Calculated properties

formula; symmetry; system; functional; result
CaPdF4; I4/mcm; -; r2SCAN shifted to the HSE06 gap; "refractive index extrapolated to infinite wavelength 1.63; high-frequency dielectric constant 2.65; real refractive index (589 nm) 1.65; Δn (long-wavelength limit) 0.064; Δn at 589 nm 0.072; ν_d 43"
Sc6Cu5Ge; Immm; -; DFT-r2SCAN; "ε_2 at 3 eV excluding the intraband (Drude) term 9.8; ε_2 at 5 eV excluding the intraband (Drude) term 11"
La2RhIrAl4; Amm2; -; DFT-r2SCAN; "color coordinate L* 77; a* value 3; b* coordinate in CIELAB colour space 4; chroma C* 5"
Ta3FeAl2C; Fd-3m; -; DFT-r2SCAN; "principal component of the electric field gradient at the aluminum site 0.92 ×10²¹ V/m²; EFG asymmetry parameter η at the Al site 0.00; unsigned quadrupole coupling constant (QCC) of Al 3.27 MHz; highest nuclear quadrupole resonance frequency of aluminum 0.981 MHz; principal component of the electric field gradient at the carbon site -0.51 ×10²¹ V/m²; EFG asymmetry parameter η at the C site 0.01"
BaNbSbO6; P-31c; -; DFT-r2SCAN; "barium 5p occupation number per atom 5.9; normalized first moment of the occupied Ba 5p projected density of states about the VBM -9.81 eV; niobium 4d occupation number per atom 2.5; normalized first moment of the occupied Nb 4d projected density of states about the VBM -3.16 eV; antimony 5s occupation number per atom 0.7; normalized first moment of the occupied Sb 5s projected density of states about the VBM -7.08 eV"
Na2Sr3PaS6; C2/m; -; r2SCAN+rVV10; electron effective mass m* 0.99 mₑ
Sc3RuCu2; Cmmm; -; DFT-r2SCAN; "principal component of the electric field gradient at the ruthenium site 1.75 ×10²¹ V/m²; EFG asymmetry parameter η at the Ru site 0.26; unsigned quadrupole coupling constant (QCC) of Ru 19.5 MHz; highest nuclear quadrupole resonance frequency of ruthenium 5.77 MHz"
NdTmH2Br4; P-6m2; -; r2SCAN+rVV10; "nearest-neighbour bond length d(Nd–H) 2.23 angstrom; nearest-neighbour bond length d(Tm–H) 2.23 angstrom; nearest-neighbour bond length d(Tm–Br) 2.90 angstrom; nearest-neighbour bond length d(Nd–Br) 2.99 angstrom"
Ca2MgAg5; I4/mmm; -; DFT-r2SCAN; "average partial charge on calcium by Bader partitioning 1.34 e; average partial charge on magnesium by Bader partitioning 1.49 e; average partial charge on silver by Bader partitioning -0.83 e"
Tl₂Ho₂USe₆; C2/m, no. 12; -; r2SCAN+rVV10; total magnetic moment without the 4f contribution 0.00 μB per formula unit
LaY₃S₄; Cmmm, no. 65; -; DFT-r2SCAN; "bare intraband plasma frequency ħω_p 6.01 eV; minimum principal-axis bare plasma energy ħω_p,min 5.89 eV; lowest plasmon energy 3.02 eV; width of the transparent region above the plasmon frequency 0.00 eV; Q_LSP (−ε′/ε″) at 633 nm 2.6; fraction of incident sunlight absorbed by an opaque specimen 26 %"
C₆H₁₀CoN₂O₈; C2/c, no. 15; -; r2SCAN+U+rVV10; "average partial charge on nitrogen by Bader partitioning -1.32 e; average partial charge on hydrogen by Bader partitioning 0.54 e; average partial charge on cobalt by Bader partitioning 1.43 e; average partial charge on carbon by Bader partitioning 0.98 e; average partial charge on oxygen by Bader partitioning -1.27 e"
PdAuSb4; P21/c; 121Sb Mössbauer spectrum; DFT-r2SCAN; mean isomer shift δ with respect to InSb -1.59 mm/s
Hf₁₃S₂₄; P1̄, no. 2; -; DFT-r2SCAN; N(E_F) 0.30 per eV per atom
TlTbP₂Se₆; P2₁, no. 4; -; r2SCAN+rVV10; "average partial charge on thallium by Bader partitioning 0.60 e; average partial charge on terbium by Bader partitioning 1.89 e; average partial charge on phosphorus by Bader partitioning 0.42 e; average partial charge on selenium by Bader partitioning -0.55 e"
Cu₇Zn₄Al; P1̄, no. 2; -; DFT-r2SCAN; "N_3d(E_F) of Cu in states/(eV·Cu atom) 0.079; N_3d(E_F) of Zn in states/(eV·Zn atom) 0.008; N_3p(E_F) of Al in states/(eV·Al atom) 0.39"
ZrTiPd; I4mm; -; DFT-r2SCAN; "ε_2 at 3 eV excluding the intraband (Drude) term 10; ε_2 at 5 eV excluding the intraband (Drude) term 8.7"
TaNbMoRh; P4mm; -; DFT-r2SCAN; "principal component of the electric field gradient at the rhodium site -8.12 ×10²¹ V/m²; EFG asymmetry parameter η at the Rh site 0.00"
C₂₈H₂₆N₄NiS₄; P1̄, no. 2; -; r2SCAN+rVV10; "nitrogen 2p occupation number per atom 3.2; normalized first moment of the occupied N 2p projected density of states about the VBM -5.24 eV; hydrogen 1s occupation number per atom 0.7; normalized first moment of the occupied H 1s projected density of states about the VBM -6.62 eV; nickel 3d occupation number per atom 8.8; normalized first moment of the occupied Ni 3d projected density of states about the VBM -1.08 eV"
Ba₂Ti₆O₁₃; C2/m, no. 12; -; r2SCAN+U; "G-modulus 69.6 GPa; E 179 GPa; Poisson's ratio ν 0.28; ρ_calc 4.74 g/cm^3; bulk modulus 131 GPa; Ranganathan–Ostoja-Starzewski anisotropy index 0.49"
Y2ZrIr4Ga3; P-4m2; -; DFT-r2SCAN; ΔE_f -0.85 eV atom⁻¹
KV₄O₁₀; Cmcm, no. 63; -; r2SCAN+U; "elastic constant C44 14.4 GPa; elastic constant C55 23.8 GPa; elastic constant C66 53.1 GPa"
Ni₂GeSi; Pmn2₁, no. 31; -; DFT-r2SCAN; "reflectance at 450 nm 48 %; reflectance at 550 nm 54 %; reflectance at 633 nm 53 %; reflectance at 650 nm 53 %"
LaAu4Sb; F-43m; -; DFT-r2SCAN; N(E_F) 0.17 per eV per atom
Ta₃Nb₄Mo₄; C2/m, no. 12; -; DFT-r2SCAN; "reflectance at 450 nm 57 %; reflectance at 550 nm 60 %; reflectance at 633 nm 62 %; reflectance at 650 nm 62 %"
Fe₂NiAuN; P4/mmm, no. 123; -; DFT-r2SCAN; "reflectance at 450 nm 46 %; reflectance at 550 nm 51 %; reflectance at 633 nm 50 %; reflectance at 650 nm 51 %"
La₃Zn₂Ge₄; C2/m, no. 12; -; DFT-r2SCAN; elastic constant C46 1.7 GPa
AgAlF₅; Immm, no. 71; -; DFT-r2SCAN; ΔE_f -2.72 eV atom⁻¹
cubic Laves phase EuIr₂; -; -; DFT-r2SCAN; "magnetization 1.30 T; degree of spin polarisation at the Fermi energy 75 %"
AgPdF3; P21/m; -; DFT-r2SCAN; elastic constant C46 0.1 GPa
Co₂MnO₆; P1̄, no. 2; -; r2SCAN+U+rVV10; compression modulus 80 GPa
La₈P₃Se₄F; R3̄m, no. 166; -; r2SCAN+rVV10; "principal component of the electric field gradient at the phosphorus site -0.60 ×10²¹ V/m²; EFG asymmetry parameter η at the P site 0.66; principal component of the electric field gradient at the fluorine site 0.09 ×10²¹ V/m²; EFG asymmetry parameter η at the F site 0.00"